DFT results

L12 FePd3 by DFT-PBE (remark: doubtful) → electronic DOS in a window of about ±0.2 eV centered on the Fermi energy 0.901 states/eV per atom
MnFe3 (P2/m) by DFT-PBE → electronic DOS in a window of about ±0.2 eV centered on the Fermi energy 1.068 states/eV per atom, mean Fermi velocity ⟨v_F⟩ 2.616 10⁵ m/s, spin polarisation near the Fermi level 46.68 %, maximum site-projected spin moment 2.172 μB
Na3SbAs2Cl2 (No. 42), external pressure of 4.5 GPa by DFT-PBEsol (remark: doubtful) → electronic DOS in a window of about ±0.2 eV centered on the Fermi energy 0.338 states/eV per atom
B2 AuZn, -1.2% (001) biaxial strain by DFT-PBEsol → electronic DOS in a window of about ±0.2 eV centered on the Fermi energy 0.232 states/eV per atom, mean Fermi velocity ⟨v_F⟩ 15.24 10⁵ m/s, avg. in-plane stress (+ = tension) -0.970 GPa
TiNbCN (P4/mmm) by DFT-PBEsol → electronic DOS in a window of about ±0.2 eV centered on the Fermi energy 0.364 states/eV per atom, mean Fermi velocity ⟨v_F⟩ 7.493 10⁵ m/s
ZrTi3N4 (R-3m), +3% biaxial strain in the (0001) plane, other dimensions held by DFT-PBE → electronic DOS in a window of about ±0.2 eV centered on the Fermi energy 0.449 states/eV per atom, elastic strain energy 32.60 meV per atom, avg. in-plane stress (+ = tension) 16.08 GPa
Lu3AlN (No. 221) by DFT-PBE → electronic DOS in a window of about ±0.2 eV centered on the Fermi energy 0.371 states/eV per atom
CoPd3Ni2 (Amm2) by RPBE → electronic DOS in a window of about ±0.2 eV centered on the Fermi energy 1.428 states/eV per atom, spin polarisation near the Fermi level -78.84 %, maximum site-projected spin moment 2.026 μB
NiAs-type PtSb (P63/mmc) by DFT-PBE → electronic DOS in a window of about ±0.2 eV centered on the Fermi energy 0.486 states/eV per atom, mean Fermi velocity ⟨v_F⟩ 7.445 10⁵ m/s
Ta3W4Ag (No. 6), +1% strain applied along the [010] axis by DFT-PBE → electronic DOS in a window of about ±0.2 eV centered on the Fermi energy 0.708 states/eV per atom, elastic strain energy 1.063 meV per atom, uniaxial stress σ (positive in tension) 2.160 GPa
CoPtFe (No. 156) by WC → electronic DOS in a window of about ±0.2 eV centered on the Fermi energy 1.187 states/eV per atom, mean Fermi velocity ⟨v_F⟩ 2.742 10⁵ m/s, spin polarisation near the Fermi level -62.55 %, maximum site-projected spin moment 2.705 μB
tungsten diphosphide (No. 12) by WC → electronic DOS in a window of about ±0.2 eV centered on the Fermi energy 0.294 states/eV per atom
Ca2FeMoBi4 (No. 115), external pressure of 6 GPa by DFT-r2SCAN → electronic DOS in a window of about ±0.2 eV centered on the Fermi energy 0.453 states/eV per atom, spin polarisation near the Fermi level -10.15 %, maximum site-projected spin moment 2.750 μB
CuAl (P4/mmm) by PBEsol+D3(BJ) → electronic DOS in a window of about ±0.2 eV centered on the Fermi energy 0.286 states/eV per atom
ordered Hf0.25Zr0.75C (No. 12) by DFT-PBE → electronic DOS in a window of about ±0.2 eV centered on the Fermi energy 0.147 states/eV per atom
LiRh2As (Fm-3m), at 6 GPa by DFT-r2SCAN → electronic DOS in a window of about ±0.2 eV centered on the Fermi energy 0.510 states/eV per atom, mean Fermi velocity ⟨v_F⟩ 3.099 10⁵ m/s
La2FeScO6 (No. 123), external pressure of 20 GPa by DFT-PBEsol → electronic DOS in a window of about ±0.2 eV centered on the Fermi energy 0.325 states/eV per atom, spin polarisation near the Fermi level -79.74 %
TiTaWMo (Cmm2), -0.8% biaxial strain in the (010) plane by DFT (LDA) → electronic DOS in a window of about ±0.2 eV centered on the Fermi energy 1.016 states/eV per atom, elastic strain energy 2.263 meV per atom, avg. in-plane stress (+ = tension) -2.622 GPa
NiAs-type nickel(II) telluride (No. 194) by DFT-r2SCAN → electronic DOS in a window of about ±0.2 eV centered on the Fermi energy 0.608 states/eV per atom, mean Fermi velocity ⟨v_F⟩ 4.896 10⁵ m/s
Sr2ZrRuO6 (I4/m), +1.5% uniaxial strain along [100] by DFT (LDA) → electronic DOS in a window of about ±0.2 eV centered on the Fermi energy 0.303 states/eV per atom, spin polarisation near the Fermi level -75.59 %, maximum site-projected spin moment 1.312 μB
FeAg3 (Pmm2) by DFT-PBE → electronic DOS in a window of about ±0.2 eV centered on the Fermi energy 0.812 states/eV per atom, spin polarisation near the Fermi level -67.62 %, maximum site-projected spin moment 2.978 μB
BiRuLa2O6 (No. 146), external pressure of 10 GPa by DFT-PBE → electronic DOS in a window of about ±0.2 eV centered on the Fermi energy 0.348 states/eV per atom, spin polarisation near the Fermi level -96.68 %, maximum site-projected spin moment 0.758 μB
Y3GaP4 (No. 221), fixed Y3InP4 cell by MS2 (remark: doubtful) → electronic DOS in a window of about ±0.2 eV centered on the Fermi energy 0.252 states/eV per atom
Mn3FeSi4 (No. 146) by rSCAN → electronic DOS in a window of about ±0.2 eV centered on the Fermi energy 0.365 states/eV per atom, spin polarisation near the Fermi level -64.51 %, maximum site-projected spin moment 2.046 μB
TaNbS3Se (P3m1) by optB88-vdW → electronic DOS in a window of about ±0.2 eV centered on the Fermi energy 0.849 states/eV per atom
NbVN2 (No. 187) by DFT-r2SCAN → electronic DOS in a window of about ±0.2 eV centered on the Fermi energy 0.124 states/eV per atom
TaMnRuAl (F-43m), -1.5% biaxial strain in the (001) plane, other dimensions held by DFT (LDA) → electronic DOS in a window of about ±0.2 eV centered on the Fermi energy 0.899 states/eV per atom, mean Fermi velocity ⟨v_F⟩ 2.522 10⁵ m/s, spin polarisation near the Fermi level -41.62 %, maximum site-projected spin moment 0.597 μB, elastic strain energy 11.49 meV per atom, avg. in-plane stress (+ = tension) -9.001 GPa
AuZnP3 (C2/m), -3% uniaxial strain along [100] by DFT-PBEsol → electronic DOS in a window of about ±0.2 eV centered on the Fermi energy 0.274 states/eV per atom, elastic strain energy 5.162 meV per atom, uniaxial stress σ (positive in tension) -3.014 GPa
rock-salt hafnium carbide (No. 225), -0.5% (001) biaxial strain by DFT-PBE → electronic DOS in a window of about ±0.2 eV centered on the Fermi energy 0.137 states/eV per atom, elastic strain energy 1.111 meV per atom, avg. in-plane stress (+ = tension) -2.917 GPa
BaRhAgAs2 (No. 119), +3% biaxial (001) strain at constant perpendicular cell length by SCAN → electronic DOS in a window of about ±0.2 eV centered on the Fermi energy 0.630 states/eV per atom
Lu3NiGa5 (No. 189), +1% [0001] uniaxial strain, lateral dimensions fixed by DFT-PBE → electronic DOS in a window of about ±0.2 eV centered on the Fermi energy 0.274 states/eV per atom, elastic strain energy 0.893 meV per atom, uniaxial stress σ (positive in tension) 1.640 GPa
LiMgSn (No. 194) by DFT-PBE → electronic DOS in a window of about ±0.2 eV centered on the Fermi energy 0.383 states/eV per atom